compound; system; theory; remark; result
OH-terminated α-cristobalite SiO₂(101) bearing 4.9 single Si–OH groups per square nanometer; "Hf atom (in C4H14HfN3; bonded to 3 N, and to 2 O of the surface) of the adsorbed product of the step O-Hf(C5H5)(NMe2)2* + NH3 → O-Hf(NH2)(NMe2)2* + CpH (earlier: HfCp(NMe2)3 binds at O-H and loses NMe2 as HNMe2), surface concentration Γ = 0.61 nm⁻²"; HSE06 ΔSCF on r2SCAN+rVV10 geometries; "its lab check passed, but had no case like this; its calibration, in a metal, may not carry over; the product may have lower forms; less sure for a transition metal in a compound"; Hf 4f7/2 XPS peak position on a binding-energy scale zeroed at the adsorbate-free surface's vacuum level and calibrated with one measured line 21.08 eV
amorphous InGaZnO4 of low density (5.24 g/cm³); "Zn atom (bonded to 3 O and 1 H; to 4 O without the defect; 1.72 Å from the defect) at interstitial H (charge -1; as H on metal; nearest metals Zn at 1.6 Å, Zn at 1.7 Å, Ga at 3.0 Å, In at 3.1 Å and Zn at 3.1 Å)"; HSE06 on r2SCAN geometries; "such values missed their lab check; a learned potential made the glass; usually not the lowest form at this charge; includes a lasting rearrangement of the glass"; QCC C_Q for Zn-67 -17.4 MHz
Al/Ru(101̄1) adlayer system with atomic Al; slab cell with a surface area of 0.93 nm²; rev-vdW-DF2; not checked against measurements; "integral formation energy per adsorbate at 1.1 nm⁻², Al(s) reference -1.50 eV; integral formation energy per adsorbate at 4.3 nm⁻², Al(s) reference -1.49 eV; integral formation energy per adsorbate at 7.6 nm⁻², Al(s) reference -1.48 eV; integral formation energy per adsorbate at 9.7 nm⁻², Al(s) reference -1.36 eV; integral formation energy per adsorbate at 11.9 nm⁻², Al(s) reference -1.30 eV; integral formation energy per adsorbate at 15.1 nm⁻², Al(s) reference -1.20 eV"